DFT results

Crystal & Space group & Case & Functional & Remark & Result \\
\hline
Bi$_2$UO$_6$ & #164 & - & HSE06 hybrid DFT & - & calculated band gap 3.25 eV \\
Mg2SeTe & R-3m & - & TASK & - & mean electron mass 0.30 m_e \\
Ta2NbAsP2 & Amm2 & (010) surface, 5.0 Å film & r2SCAN meta-GGA & - & work function 4.40 eV \\
γ-TeO$_2$ & - & O-site P (next to 1 Te), 12.5% P & revTPSS & - & net spin moment of the cell 1 μB; largest spin moment on one atom 0.364 μB \\
MnCrV$_3$ & #15 & - & SOGGA & - & density of states within about 0.4 eV of the Fermi level 0.811 states/eV per atom \\
PdPt$_6$La$_2$B & #166 & La-site Ba, 1 in 8 & rMS-RPBEl & - & density of states within about 0.4 eV of the Fermi level 0.517 states/eV per atom \\
Co$_3$Fe & #166 & (11-20) face, 6.2 Å film & HISS & - & density of states within about 0.2 eV of the Fermi level 0.143 states/eV per atom; spin polarisation near the Fermi level 52.18 %; largest spin moment on one atom 3.382 μB \\
CdRb$_2$F$_2$Cl$_2$ & #139 & (100) face, 9.1 Å film & HSE06 hybrid DFT & - & calculated band gap 5.23 eV \\
Au$_2$La$_3$As$_4$ & - & (010)-oriented film, about 8 Å thick (on the ordered crystal's own axes) & HSE12+SOC & doubtful: this k-mesh is coarse for a metal & work function 4.03 eV \\
Cu4MnTe4 & I-42m & (001) surface, 11.8 Å film & HSE06 hybrid DFT & doubtful: it includes the strain energy of another functional's geometry & surface energy 0.39 J/m2 \\
In$_2$BaTe$_4$ & #97 & (100) face, 4.2 Å film & HISS & - & electron affinity 3.43 eV \\
D024 Pd$_3$Ti & - & Pd-site Li (site 2 of 2), 1 in 36 & SevenNet-0 (machine-learned potential) & - & substitution energy 0.26 eV \\
Ti & P6/mmm & (10-11) surface, 6.8 Å film & DFT (PBEsol) & - & density of states within about 0.2 eV of the Fermi level 1.827 states/eV per atom \\
Ga$_4$Zr$_5$ & #193 & Ga-site Ge (8-fold site), 1 in 16 & r2SCAN meta-GGA & - & density of states within about 0.4 eV of the Fermi level 0.828 states/eV per atom \\
Re$_4$YSi$_2$ & #136 & (001) face, 6.2 Å film & HSE06 hybrid DFT & - & density of states within about 0.2 eV of the Fermi level 0.546 states/eV per atom \\
WIrO$_5$ & #38 & - & HSE06 hybrid DFT & - & energy of formation -1.30 eV/atom \\
Bi$_2$O$_2$BrI & #99 & - & r2SCAN+D3(BJ) & - & lattice constant a 3.953 Å; lattice constant c 8.770 Å; density 7.959 g/cm³; mean distance to the nearest neighbour 2.644 Å; mean spacing of the layers 8.770 Å \\
stannite Cu2ZnSiTe4 & I-42m & Se substituting for Si, 1 in 4 & r2SCAN meta-GGA & - & lattice constant a 6.005 Å; lattice constant c 11.99 Å; mean distance from the doped site to its 4 nearest neighbours 2.810 Å; change in volume per atom 1.672 % \\
Mo$_2$W$_2$NbS$_{10}$ & - & neutral S monovacancy (next to 2 Mo and 1 W) in a sheet, 30-atom cell & HSE12s & - & calculated widest gap near the Fermi level 0.912 eV; calculated gap between filled and empty levels 0.070 eV \\
B1 TaC & - & (001) face, 6.7 Å film & DFT (PBEsol) & - & density of states within about 0.2 eV of the Fermi level 0.331 states/eV per atom \\
CdMg$_5$S$_6$ & - & (010)-oriented film, about 11 Å thick ({110} on the underlying cubic axes) & r2SCAN meta-GGA & - & electron affinity 3.09 eV \\
GaInSTe & #160 & freestanding sheet, 1 layer & TM & doubtful & electron affinity 4.25 eV \\
Y2Rh3Cu & R-3m & - & r2SCAN meta-GGA & - & density of states within about 0.4 eV of the Fermi level 0.694 states/eV per atom \\
In4HgSeTe2 & P2/m & - & HSE06 hybrid DFT & - & density of states within about 0.4 eV of the Fermi level 0.317 states/eV per atom \\
MgSn2 & C2/m & (001) surface, 8.6 Å film & MS0 & doubtful & work function 4.19 eV \\
ordered NbAs$_{0.125}$P$_{0.875}$ & #38 & P-site Pb (site 4 of 5), 1 in 14 & r2SCAN+rVV10 & - & substitution energy 4.43 eV \\
In5AsSb4 & Cm & (010) surface, 4.6 Å film & DFT (PBEsol) & - & surface energy 0.38 J/m2 \\
Ni$_2$Co$_2$RuSi$_{10}$ & #139 & Si-site Sn (next to 2 Co, 2 Ni and 6 Si), 10% Sn & rVV10 & - & density of states within about 0.4 eV of the Fermi level 0.322 states/eV per atom \\
Ni$_2$Co$_3$Ru$_2$ & #8 & - & MACE-MPA-0 (machine-learned potential) & - & shear modulus (Hill average) 120.2 GPa; Young's modulus (Hill average) 305.8 GPa; Poisson's ratio (Hill average) 0.272; longitudinal speed of sound in a polycrystal 6.234 km/s; transverse speed of sound in a polycrystal 3.488 km/s; elastic Debye temperature 506.1 K \\
Heusler AlCo$_2$Ti & #225 & Ti-site Re, 1 in 8 & r2SCAN+rVV10 & - & density of states within about 0.4 eV of the Fermi level 0.324 states/eV per atom; spin polarisation near the Fermi level 83.60 %; net spin moment of the cell 11 μB; largest spin moment on one atom 1.074 μB \\
ZnSr$_3$N & #166 & Zn-site Mg, 1 in 7 & HSEsol & - & density of states within about 0.4 eV of the Fermi level 0.573 states/eV per atom \\
InPd$_6$Mo & #123 & In-site Sn, 1 in 4 & r2SCAN meta-GGA & - & lattice constant a 3.946 Å; lattice constant c 7.936 Å; mean distance from the doped site to its 12 nearest neighbours 2.832 Å; change in volume per atom 0.095 % \\